Simulation summary

| Compound | Case | Theory | Remark | Result |
|---|---|---|---|---|
| β-Si3N4(0001) covered with NH2 (6.0 nm⁻²) and NH (6.0 nm⁻²) | band of the N-H stretch of weakly hydrogen-bonded NH bonded to Hf and Si (one mode per cell) at the reacting site after the step N-H* + Hf(NEtMe)4 → N-Hf(NEtMe)3* + HNEtMe, 1.5 nm² surface cell | PBEsol | not checked against measurements; the product may have lower forms; rough, from few k-points | per-cell infrared absorption intensity summed over x and y in the surface plane 93 km/mol |
| surface-hydroxylated α-Al2O3(0001) with bridge-bonded OH at an areal density of 15.3 nm⁻² | band of the bend of OH bonded to two Al (mixed with the bend of OH bonded to two Al and Mo; the 2nd highest in wavenumber of 4 such; 5 modes per cell) at the reacting site after the step O-H* + O-MoF5* → (O)2MoF4* + HF (earlier: MoF6 binds at O-H and loses F as HF), 1.4 nm² surface cell | PBEsol | not checked against measurements; the product may have lower forms | integrated IR absorption intensity per cell, polarised along the surface normal 34 km/mol |